NiAs-type palladium monotelluride by rSCAN → formation enthalpy -0.35 eV/atom; vs measured: formation enthalpy -9 kcal/mol, or -0.195 eV/atom (298 K)
Zr₄AsSe₅ (C2/m, No. 12) by DFT-PBEsol → formation enthalpy -1.33 eV/atom
BaWP₃ (barium tungsten phosphide) (C2/m, No. 12) by PET-OMat-S (machine-learned potential) → formation enthalpy -0.37 eV/atom
Zr₂Ti₂Mo₃N₇ (zirconium titanium molybdenum nitride) (R3m, No. 160) by DFT-PBEsol → formation enthalpy -1.20 eV/atom